DFT results

Formula & Space group & Theory & Result \\
\hline
CeNi3 & P63/mmc & r²SCAN & Ce 5d PDOS at EF (states/eV/Ce atom) 0.49; Ce 4f PDOS at EF (states/eV/Ce atom) 1.37; Ni 3d PDOS at EF (states/eV/Ni atom) 0.45 \\
Y8PtAs3Te4 & R-3m & r2SCAN+rVV10 & Y 4d PDOS at EF (states/eV/Y atom) 0.62; Pt 5d PDOS at EF (states/eV/Pt atom) 0.12; As 4s PDOS at EF (states/eV/As atom) 0.003; As 4p PDOS at EF (states/eV/As atom) 0.068; Te 5s PDOS at EF (states/eV/Te atom) 0.004; Te 5p PDOS at EF (states/eV/Te atom) 0.070 \\
Y6Rh2S & P21/c & r²SCAN & Y 4d PDOS at EF (states/eV/Y atom) 1.01; Rh 4d PDOS at EF (states/eV/Rh atom) 0.33; S 3p PDOS at EF (states/eV/S atom) 0.067 \\
Y2Pd3Sn5 & Cmc21 & r²SCAN & Y 4d PDOS at EF (states/eV/Y atom) 0.53; Pd 4d PDOS at EF (states/eV/Pd atom) 0.23; Sn 5s PDOS at EF (states/eV/Sn atom) 0.13; Sn 5p PDOS at EF (states/eV/Sn atom) 0.29 \\
Na3Ce3TiS8 & R-3m & r²SCAN & Ce 5d PDOS at EF (states/eV/Ce atom) 0.034; Ce 4f PDOS at EF (states/eV/Ce atom) 2.09; Ti 3d PDOS at EF (states/eV/Ti atom) 0.41; S 3p PDOS at EF (states/eV/S atom) 0.011 \\
La4AuGeO & Cmcm & r²SCAN & La 5d PDOS at EF (states/eV/La atom) 0.73; La 4f PDOS at EF (states/eV/La atom) 0.092; Au 5d PDOS at EF (states/eV/Au atom) 0.056; Ge 4s PDOS at EF (states/eV/Ge atom) 0.009; Ge 4p PDOS at EF (states/eV/Ge atom) 0.13; O 2p PDOS at EF (states/eV/O atom) 0.020 \\
Sr3LaCd4 & P4/mmm & r²SCAN & Sr 4d PDOS at EF (states/eV/Sr atom) 0.74; La 5d PDOS at EF (states/eV/La atom) 0.98; La 4f PDOS at EF (states/eV/La atom) 0.15; Cd 4d PDOS at EF (states/eV/Cd atom) 0.007 \\
WCrFeAl & F-43m & r²SCAN & W 5d PDOS at EF (states/eV/W atom) 0.27; Cr 3d PDOS at EF (states/eV/Cr atom) 0.81; Fe 3d PDOS at EF (states/eV/Fe atom) 0.67; Al 3p PDOS at EF (states/eV/Al atom) 0.063 \\
Ba2Mg6Al & C2/m & r²SCAN & Ba 5d PDOS at EF (states/eV/Ba atom) 0.96; Al 3p PDOS at EF (states/eV/Al atom) 0.65 \\
La4Co2Ag5 & P2/m & r²SCAN & La 5d PDOS at EF (states/eV/La atom) 0.97; La 4f PDOS at EF (states/eV/La atom) 0.099; Co 3d PDOS at EF (states/eV/Co atom) 0.82; Ag 4d PDOS at EF (states/eV/Ag atom) 0.038 \\
CaCu8P4 & I4/m & r²SCAN & Ca 3d PDOS at EF (states/eV/Ca atom) 0.16; Cu 3d PDOS at EF (states/eV/Cu atom) 0.15; P 3p PDOS at EF (states/eV/P atom) 0.46 \\
Sc2Zn3Al3 & Pmmm & r²SCAN & Sc 3d PDOS at EF (states/eV/Sc atom) 0.88; Zn 3d PDOS at EF (states/eV/Zn atom) 0.015; Al 3p PDOS at EF (states/eV/Al atom) 0.30 \\
ZrTiTaNb & F-43m & r²SCAN & Zr 4d PDOS at EF (states/eV/Zr atom) 1.02; Ti 3d PDOS at EF (states/eV/Ti atom) 1.09; Ta 5d PDOS at EF (states/eV/Ta atom) 0.94; Nb 4d PDOS at EF (states/eV/Nb atom) 1.16 \\
TiAgZn6 & Amm2 & r²SCAN & Ti 3d PDOS at EF (states/eV/Ti atom) 1.54; Ag 4d PDOS at EF (states/eV/Ag atom) 0.049; Zn 3d PDOS at EF (states/eV/Zn atom) 0.009 \\
cubic Laves phase ZrNi2 & - & r²SCAN & Zr 4d PDOS at EF (states/eV/Zr atom) 1.11; Ni 3d PDOS at EF (states/eV/Ni atom) 0.66 \\
Mg4PtAg & C2/m & r²SCAN & Pt 5d PDOS at EF (states/eV/Pt atom) 0.16; Ag 4d PDOS at EF (states/eV/Ag atom) 0.024 \\